Simulation summary

compound, symmetry, case, theory, valence band maximum below the vacuum level [eV]
CaCu₆O₈, "C2/m, No. 12", (001) surface, r2SCAN+U+rVV10, 6.0